[optPBE-vdW] Mn6Co5Ge (space group Cmmm) (remark: doubtful: it includes the strain energy of another functional's geometry): formation enthalpy = -0.02 eV/atom